La2AgAuO4 in P2, (2+2) SL; DFT-PBEsol; enthalpy of formation -2.23 eV atom⁻¹
Y2InGaC2O2 in P3m1, (1+1) SL; WC; harmonic mean of the directional hole effective masses 0.525 mₑ
HfNiAuAl in P-3m1; DFT (r2SCAN); average volume per atom 16.2 Å³/atom
IrCo2Ni2 in P4/m, (1+1) SL; DFT-PBEsol; enthalpy of formation 0.03 eV atom⁻¹